Simulation summary

N on S's site in Na3AsS3 [P213] was studied in r²SCAN with HSE06 band edges, where its E(+2/+1) - E_VBM equals 0.25 eV, its E_CBM - E(+2/+1) equals 3.19 eV, its E(0/-1) - E_VBM equals 1.83 eV and its E_CBM - E(0/-1) equals 1.61 eV.
A substitutional O impurity at the F site in orthorhombic barium hafnium fluoride (Ba3HfF10) [#63] (site 8g at 0.16 0.6 0.25) was studied in r²SCAN with HSE06 band edges, where its E(0/-1) - E_VBM equals 4.05 eV and its E_CBM - E(0/-1) equals 4.90 eV.